According to r²SCAN, BaSi2P2 [#105] (calculated at 300 K) has a lattice thermal conductivity of 3.4 W/(m K), an isotopically pure lattice thermal conductivity of 3.4 W/(m K), a lattice thermal conductivity in 100 nm grains of 1.6 W/(m K), a lattice thermal diffusivity of 2.2 mm²/s, an isochoric heat capacity of 1.52 MJ/(m³ K) and a heat capacity weighted anharmonic linewidth percent of frequency of 1.2.